DFT results

- α-cristobalite SiO$_2$(101) with a single-silanol surface concentration of 4.9 × 10¹⁴ cm⁻², reaction O-Si(SiCl3)Cl2* + H2O + NH3 → O-Si(SiCl3)Cl(OH)* + NH3·HCl (co-reactant's ligand exchange; following O-H* + Si2Cl6 → O-Si(SiCl3)Cl2* + HCl; the grafted Si is bonded to one O of the surface; SiCl3 = trichlorosilyl), 1.63 nm² cell: transition-state theory on HSE06-D3(BJ)//r2SCAN+rVV10 (remark: r2SCAN+rVV10 missed its lab check on barriers; the products lie above the transition state) base-10 logarithm of the forward reaction rate constant (s⁻¹) from the adsorbed complex at 100 °C 9.4, base-10 logarithm of the forward reaction rate constant (s⁻¹) from the adsorbed complex at 200 °C 10.0, base-10 logarithm of the forward reaction rate constant (s⁻¹) from the adsorbed complex at 300 °C 10.4, base-10 logarithm of the forward reaction rate constant (s⁻¹) from the adsorbed complex at 400 °C 10.7
- ZrB$_2$ (P6/mmm), diffusion of interstitial O: RPBE on rescaled r2SCAN geometries (remark: not checked against measurements) migration barrier for 3D diffusion without ZPE correction 1.12 eV, activation energy for three-dimensional migration including r2SCAN zero-point energy 1.08 eV
- monoclinic HfO2 (P21/c), C on O's site next to a vacancy of O, on the O site with 4 Hf neighbours at a mean 2.20 Å and the O site with 3 Hf neighbours at a mean 2.08 Å, net spin 1 μB at charge -1 and 0 μB at charge -2, in a metastable form at charge -2: DD-r2SCAN (-/2-) defect level above the top of the valence band 5.50 eV, (-/2-) defect level below the bottom of the conduction band 1.08 eV
- In$_2$O$_3$ in the amorphous phase, In atom (bonded to 5 O and 1 H; to 5 O without the defect; 2.18 Å from the defect) at an O vacancy with one H 2.5 Å away (charge -1; as H on metal; the missing O was bonded to 3 In; the metals nearest to the vacant site are In at 1.7 Å, In at 2.0 Å, In at 2.5 Å, In at 3.3 Å and In at 4.0 Å): r²SCAN (remark: such values missed their lab check, which had only other elements; a learned potential made the glass; it may ionize in a larger cell; metals trap two of the electrons, and in HSE06 such forms are almost never as stable as charge +1) ¹¹⁵In C_Q -130 MHz, quadrupolar asymmetry parameter η$_Q$ 0.72